Simulation summary

crystal, symmetry, system, method, Δω_harm (¹⁶O → ¹⁸O at the defect O) [cm^-1]
molybdenite (MoS2), P63/mmc, "(O_S–Cl_S) defect complex, 2H polytype, at the measured lattice, charge 0, Cs symmetry, local vibrational mode: the 2nd highest of 3", DFT (r2SCAN), -23.5